DFT results

| Formula | System | Functional | Lowest unoccupied orbital energy of the slab on the vacuum scale after the step, once any gaseous product has left [eV] |
|---|---|---|---|
| α-cristobalite SiO2(101) with 4.9 single silanols per nm² | reaction O-Sn(OMe)3* + NH3 → O-Sn(NH2)(OMe)2* + MeOH (co-reactant's ligand exchange; following O-H* + Sn(OMe)4 → O-Sn(OMe)3* + MeOH; the grafted Sn is bonded to one O and one OH of the surface), 1.63 nm² cell | HSE06-D3(BJ)//r2SCAN+rVV10 | -2.10 |